First-principles data

According to ωB97M-V//ωB97X-D3(BJ), the gas-phase ligand exchange Al(CH3)2Cl + Al(C2H5)3 → Al(C2H5)(CH3)2 + Al(C2H5)2Cl (remark: not checked against measurements) has a reaction enthalpy at 298 K of -1.3 kJ/mol, a Gibbs energy of reaction at 100 °C and 1 bar of -3.9 kJ/mol, a Gibbs energy of reaction at 200 °C and 1 bar of -4.7 kJ/mol, a Gibbs energy of reaction at 300 °C and 1 bar of -5.5 kJ/mol and a Gibbs energy of reaction at 400 °C and 1 bar of -6.4 kJ/mol.
According to transition-state theory on r²SCAN+rVV10 (no better than guessing on published processes), the initial uptake of tricarbonyl(trimethylenemethane)ruthenium after the inhibitor butylphosphonic acid (100 Pa; a full layer wherever it stays) on clean C54-type TiSi2(001) in comparison with amorphous SiO2 at a surface OH concentration of 4.1 per nm² (P_prec = 10 Pa) (remark: this method missed its lab check on sticking probabilities; first steps on ideal surfaces, not a film's selectivity; one patch of a glass that a learned potential made; the reference surface relaxed to a lower form; the slab has a lower form; this approach missed its lab check on selectivity; uptake on SiO2 may be too high; uptake on TiSi2(001) may be too low) has a log10 of the uptake rate on TiSi2(001) over that on SiO2 (150 °C) of -4.8, a log10 of the uptake rate on TiSi2(001) over that on SiO2 (250 °C) of -4.0 and a log10 of the uptake rate on TiSi2(001) over that on SiO2 (350 °C) of -3.4.
According to r²SCAN with HSE06 band edges, As on O's site in B-Nb2O5 (C2/c) (on the 8f site with 2 Nb neighbours at a mean 1.94 Å, in the growth that favours it most, with chemical potentials relative to the elements of 0 eV for As and -3.19 eV for O) (remark: a lower state may be missing; not checked against measurements) has a formation energy with Fermi level at valence band top (charge +3) of -6.78 eV, a formation energy with Fermi level at valence band top (charge +1) of 0.35 eV, a formation energy with Fermi level at valence band top (charge 0) of 4.25 eV and a formation energy with Fermi level at valence band top (charge -1) of 7.29 eV.
According to binary-encounter-Bethe (BEB) theory on Hartree-Fock orbitals with an ωB97M-V threshold, gaseous TiCp(NMe2)3 (name: (cyclopentadienyl)tris(dimethylamido)titanium) (remark: not checked against measurements; Hartree-Fock's electronic state may differ from DFT's) has a peak total electron-impact ionization cross section of 37.7 Å² and an electron energy at the peak of the ionization cross section of 76 eV.
At the LDA on r²SCAN+rVV10 geometries level, a freestanding (001)-oriented monoclinic Hf0.5Zr0.5O2 (P21/c) thin film with a thickness of 2 cation layers (Hf planes alternating with Zr planes, H2O coverage: 2 per 27 Å² cell on each face) (remark: the same calculation in r2SCAN+rVV10 missed its lab check) shows a surface energy (mean of both faces, relative to the crystal and free H2O at 0 K) of -0.38 J/m2 and an energy change from the bare film (per H2O taken up, negative if favorable) of -2.034 eV.
According to scalar-relativistic PBE0, the isolated neutral O–Si diatomic system (ΔE = E_pair − ΣE_atom, lowest electronic state identified) (remark: not checked against measurements) has an interaction energy (0.35 Å apart) of 786.1 eV, an interaction energy (0.4 Å apart) of 553.5 eV, an interaction energy (0.45 Å apart) of 400.4 eV, an interaction energy (0.5 Å apart) of 297.6 eV, an interaction energy (0.6 Å apart) of 177.1 eV and an interaction energy (0.7 Å apart) of 113.5 eV.
According to rev-vdW-DF2, MoO2Br2* → MoOBr2* + O* on Mo(110) already carrying 5.3 × 10¹⁴ Br adatoms/cm² (simulation cell of 1.12 nm² in the surface plane) (remark: the saddle has no imaginary mode on a rigid slab; the layer rearranges into a higher form than its reference, and a lower one may exist) has a Mo-O distance in the transition state (breaking bond) of 2.94 Å, a net Bader charge on the adsorbate in the transition state of -2.24 e and a zero-point correction to the forward barrier of -0.01 eV.
According to DFT-HSE06, Te_O in monoclinic hafnia (O site, CN = 4 (Hf), d_avg = 2.20 Å, M = 1 μB (q = +5), 0 μB (q = +4), metastable at q = +4) (remark: it has rearranged away from the named sites; one charge is never the lowest (negative U); an unsure charge correction; the host also self-traps holes; such energies were too low in their lab check) has a vertical emission energy if radiative (hole capture at charge +4) of 0.27 eV and a vertical photoionization energy (hole release from charge +5) of 2.09 eV.
According to PW6B95-D3(BJ)//ωB97X-D3(BJ), the gas-phase reaction HfCpCl3 + Si(OH)(NH2)3 → Hf(OSi(NH2)3)Cl3 + CpH (second reactant: a molecular model of a silanol on nitride; surface modeled: silicon nitride) (remark: not checked against measurements; the new group bends back onto the metal, which a surface may not allow) has a reaction enthalpy at 298 K of -20.5 kJ/mol.
At the rev-vdW-DF2//r²SCAN+rVV10 level, a full inhibitor layer of methanesulfonic acid (bound by MeSO3H → CH3SO3* + ½ H2) on bare Ru(0001) (1.57 nm² cell, 5.7 molecules per nm²) (remark: r2SCAN+rVV10 missed its lab check on layers' densities and losses) shows a mean reaction energy per molecule of -1.69 eV and a reaction energy of putting back the most weakly held molecule of -0.95 eV.
At the a collision-limit estimate on PBE0-D3(BJ) level, the gas-phase reaction SiH2(PH3) → SiH2 + PH3 (remark: not checked against measurements) shows a log10 of an upper bound on the high-pressure rate constant in s⁻¹ (200 °C) of 3.2, a log10 of an upper bound on the high-pressure rate constant in s⁻¹ (300 °C) of 5.6 and a log10 of an upper bound on the high-pressure rate constant in s⁻¹ (400 °C) of 7.2.
According to rev-vdW-DF2//r²SCAN+rVV10, InMe3 adsorbed on fluorinated bixbyite In2O3(111), with 3.4 bridging F per nm² (molecularly adsorbed at 0.56 per nm²) (remark: not checked against measurements; partly dissociated, with a bond stretched by over 18%; at best metastable, as a reacted form is lower in r2SCAN+rVV10; a bond of the surface opens) has an adsorption energy (negative if bound) of -1.08 eV.
At the rev-vdW-DF2 level, an ordered monolayer of the carboxylic acid C13H26O2 (R-COOH → RCOO* + ½ H2, R = dodecyl) on clean Cu(100) (coverage 5.26 molecules nm⁻², 2 per surface cell) (remark: this kind of calculation missed its lab check; such changes were mostly too negative) shows a change in work function on coating of -0.82 eV.
According to ωB97M-V//ωB97X-D3(BJ), cleavage of the RhH(PF3)2–PF3 bond in gas-phase RhH(PF3)3 (remark: not checked against measurements) has a bond dissociation energy at 0 K of 1.66 eV.
According to RPBE ΔSCF on r²SCAN+rVV10 geometries, a surface W atom (bonded to 10 W, and to Al of the adsorbate; level with the adsorbate-free surface's top heavy atom; one of 2 alike) beside reacted AlMe2Cl (split into C2H6Al (on W) and Cl (on W)) on clean W(110) (adsorbed at a surface density of 0.88 × 10¹⁴ per cm²) (remark: its lab check passed, but had no case like this; other products may be lower) has a core-level W 4f7/2 binding energy (from the Fermi level, calibrated to one measured line) of 31.04 eV and a core-level W 4f7/2 binding-energy shift (relative to the substrate's own line) of -0.35 eV.
According to DFT-PBEsol, Sc-Nb co-doped m-Hf0.5Zr0.5O2 (P21/c), 12.5 cat% Sc and 12.5 cat% Nb (0 GPa, Hf12Zr12Sc4Nb4O64 quasirandom supercell, single configuration) (remark: not checked against measurements) has a theoretical band gap (counting any defect levels) of 2.85 eV.
At the PBEsol ΔSCF on r²SCAN+rVV10 geometries level, a surface Si atom (bonded to 4 Ni and Si, and to Si of the adsorbate; 0.2 Å above the adsorbate-free surface's top heavy atom; one of 2 alike) beside reacted SiF2 (split into FSi (on Ni and Si) and F (on Si)) on bare NiSi(010), in the setting Pnma, whose b is the shortest axis (coverage 0.89 per nm²) (remark: its lab check passed, but had no case like this; the thin slab distorts; the surface is metastable, as it has a lower form; other products may be lower) shows a core-level Si 2p3/2 binding energy (from the Fermi level, calibrated to one measured line) of 99.20 eV and a core-level Si 2p3/2 binding-energy shift (relative to the substrate's own line) of -0.57 eV.
At the DFT-r2SCAN level, a single H trapped at an O vacancy in amorphous Ga–Zn–O with an Ga:Zn cation ratio of 1:5 (charge state +1, H–Ga bond 1.67 Å, H–Zn bonds 1.93 and 2.12 Å, shortest H–O distance 2.81 Å) (remark: a learned potential made the glass; this method's wavenumbers just missed their lab check) shows a highest harmonic wavenumber of H of 1498 cm-1 and a Bader charge of H of -0.48 e.
According to ωB97M-V/SMD//B3LYP-D4 with no outer waters and a literature proton hydration energy, the aqueous half-reaction [Cu(C4H13N3)(H2O)2]²⁺ + e⁻ ⇌ [Cu(C4H13N3)(H2O)]⁺ + H2O (ligand, in any protonation state: diethylenetriamine) (remark: this method missed its lab check; the method's mean absolute error on like measurements is 0.49 V) has a standard reduction potential vs SHE of 0.01 V.
According to RPBE on rescaled rev-vdW-DF2 geometries, substitutional Mo at the Al site 2.2 Å below the Al/Rh-terminated RhAl(110) surface (remark: the same calculation in rev-vdW-DF2 missed its lab check on pure metals) has a substitution energy (Mo taken from solid Mo, Al returned to solid Al) of 2.80 eV and a segregation energy (from the like site 4.3 Å deep, negative if this site is favored) of -0.57 eV.
According to scalar-relativistic LDA, an isolated pair of neutral Zr and Cd atoms (lowest electronic state found, spin-unrestricted) (remark: unlike r2SCAN's) has a net number of unpaired spins (0.5 Å apart) of 4.
At the DFT (LDA) level, Ca/Ge co-substituted wurtzite GaN with cation-site fractions of 8.33% Ca and 8.33% Ge (zero stress, single Ga40Ca4Ge4N48 SQS, monodomain state) (remark: the same calculation in r2SCAN+rVV10 missed its lab check) shows a piezoelectric constant d33 of 3.7 pm/V, a piezoelectric constant d31 of -1.8 pm/V, a piezoelectric constant d15 of -4.4 pm/V and a piezoelectric constant d33,f of a clamped film (along c) of 2.52 pm/V.
According to one-shot HSE06 on r²SCAN+rVV10 orbitals and geometries, a free-standing ZrO2 slab (parent phase: polar orthorhombic Pca21, orientation: (101), cation layers: 12) (c as the polar axis, unpassivated, surface polarity assigned as cleaved) (remark: not checked against measurements) has an energy of the crystal that it was cut from relative to the bulk monoclinic (P21/c) phase of 62.4 meV per cation.
At the PBE0-D3(BJ)//ωB97X-D3(BJ) level, ion-pair production in the gas phase (e + SiH2BrI → SiHBrI⁺ + H⁻ + e) (remark: not checked against measurements) shows a thermochemical threshold energy at 0 K of 10.52 eV.